Calculated properties

When adsorbed cyclic C(CCH)CCHCHCH on the NiSi(111) surface exposing both Ni and Si is calculated with rev-vdW-DF2, the shortest bond from adsorbate C to surface Si is 1.83 Å, the shortest bond from adsorbate C to surface Ni is 2.09 Å and the longest C-C bond length within the adsorbate is 1.49 Å.

We ran rev-vdW-DF2 on Si-terminated PtSi(011) slab (axes b < a < c) carrying adsorbed CHCHC and found that its shortest bond from adsorbate C to surface Si is 1.87 Å, its shortest bond from adsorbate C to surface Pt is 2.14 Å, its longest C-C bond length within the adsorbate is 1.45 Å and its longest C-H bond length within the adsorbate is 1.10 Å.

We ran rev-vdW-DF2 on CHNH adsorbed on Si-terminated TaSi2(10-12) and found that its shortest bond from adsorbate C to surface Si is 1.92 Å, its shortest bond from adsorbate C to surface Ta is 2.32 Å, its shortest bond from adsorbate N to surface Si is 1.85 Å, its shortest bond from adsorbate N to surface Ta is 2.29 Å, its C-H bond length within the adsorbate is 1.10 Å and its C-N bond length within the adsorbate is 1.50 Å.

We ran rev-vdW-DF2 on CF adsorbed on bare C54-TiSi2(001) (coverage 0.64 per nm², intact) (remark: may include a relaxation of the slab itself; the thin slab distorts; the surface is metastable, as it has a lower form; at best metastable, as a reacted form is lower in r2SCAN+rVV10) and found that its shortest bond from adsorbate C to surface Si is 1.86 Å.

When CH2NH adsorbate on the silicon-terminated (112) face of tetragonal-phase MoSi2 is calculated with rev-vdW-DF2, the shortest bond from adsorbate C to surface Si is 1.93 Å, the shortest bond from adsorbate N to surface Si is 1.75 Å, the C-H bond length within the adsorbate is 1.10 Å, the C-N bond length within the adsorbate is 1.47 Å and the N-H bond length within the adsorbate is 1.02 Å.

We ran rev-vdW-DF2 on CH on Co/Si-terminated CoSi(100) and found that its shortest bond from adsorbate C to surface Si is 1.82 Å, its shortest bond from adsorbate C to surface Co is 2.14 Å and its C-H bond length within the adsorbate is 1.09 Å.

When cyclo[CCH2CHCHCHCH2CH2CH] adsorbate on the Si-terminated IrSi(011) facet (axes b < a < c) is calculated with rev-vdW-DF2, the shortest bond from adsorbate C to surface Si is 1.87 Å, the shortest bond from adsorbate C to surface Ir is 2.49 Å and the longest C-C bond length within the adsorbate is 1.55 Å.

We ran rev-vdW-DF2 on CH3CCHC(CH2)O adsorbed on Si-terminated NiSi2(111) and found that its shortest bond from adsorbate C to surface Si is 1.87 Å, its shortest bond from adsorbate C to surface Ni is 2.12 Å, its shortest bond from adsorbate O to surface Si is 1.68 Å, its longest C-C bond length within the adsorbate is 1.54 Å and its C-O bond length within the adsorbate is 1.46 Å.

We ran rev-vdW-DF2 on CH3CHCH adsorbed at the Ni-terminated (100) face of δ-Ni2Si, with axes b < a < c and found that its shortest bond from adsorbate C to surface Si is 1.89 Å, its shortest bond from adsorbate C to surface Ni is 2.04 Å, its C-H bond length within the adsorbate is 1.10 Å and its longest C-C bond length within the adsorbate is 1.50 Å.

When COH adsorbed on the Si-terminated NbSi2(10-12) surface is calculated with rev-vdW-DF2, the shortest bond from adsorbate C to surface Si is 1.85 Å, the shortest bond from adsorbate C to surface Nb is 2.37 Å, the C-O bond length within the adsorbate is 1.39 Å and the O-H bond length within the adsorbate is 0.98 Å.

When CH3CO on Co/Si-terminated CoSi2(110) is calculated with rev-vdW-DF2, the shortest bond from adsorbate C to surface Si is 1.86 Å, the shortest bond from adsorbate O to surface Si is 1.78 Å, the C-H bond length within the adsorbate is 1.10 Å, the C-C bond length within the adsorbate is 1.49 Å and the C-O bond length within the adsorbate is 1.31 Å.

When CH3NCH(ads) on the mixed Sc–Si termination of ScSi(010) (unit cell edges c < a < b) is calculated with rev-vdW-DF2, the shortest bond from adsorbate C to surface Si is 1.85 Å, the shortest bond from adsorbate C to surface Sc is 2.58 Å, the shortest bond from adsorbate N to surface Sc is 2.23 Å, the longest C-H bond length within the adsorbate is 1.12 Å and the longest C-N bond length within the adsorbate is 1.46 Å.

When cyclo[CCHCHCHCH] adsorbed on Si-terminated Mo5Si3(110) is calculated with rev-vdW-DF2, the shortest bond from adsorbate C to surface Si is 1.86 Å, the shortest bond from adsorbate C to surface Mo is 2.57 Å, the longest C-C bond length within the adsorbate is 1.51 Å and the longest C-H bond length within the adsorbate is 1.10 Å.

We ran rev-vdW-DF2 on CCC adsorbed on Si-terminated ZrSi2(021) (axes c < a < b) and found that its shortest bond from adsorbate C to surface Si is 1.79 Å, its shortest bond from adsorbate C to surface Zr is 2.35 Å and its longest C-C bond length within the adsorbate is 1.33 Å.

When CH2CHCHC adsorbed on the Si-terminated TiSi(210) surface (b < c < a) is calculated with rev-vdW-DF2, the shortest bond from adsorbate C to surface Si is 1.91 Å, the shortest bond from adsorbate C to surface Ti is 2.07 Å, the longest C-C bond length within the adsorbate is 1.45 Å and the longest C-H bond length within the adsorbate is 1.10 Å.

When Mo(CO)6 adsorbed on bare Si(100), with buckled dimers (p(2×2)) (coverage 0.85 per nm², intact) is calculated with r2SCAN+rVV10 (remark: at best metastable, as a reacted form is lower in r2SCAN+rVV10), the shortest bond from adsorbate C to surface Si is 1.96 Å, the shortest bond from adsorbate O to surface Si is 1.83 Å, the largest change in C-O bond length on adsorption is 0.167 Å and the largest change in Mo-C bond length on adsorption is -0.111 Å.

We ran rev-vdW-DF2 on HCO adsorbate on the silicon-terminated (112) face of tetragonal-phase WSi2 and found that its shortest bond from adsorbate C to surface Si is 1.90 Å, its shortest bond from adsorbate O to surface Si is 1.73 Å, its C-H bond length within the adsorbate is 1.11 Å and its C-O bond length within the adsorbate is 1.40 Å.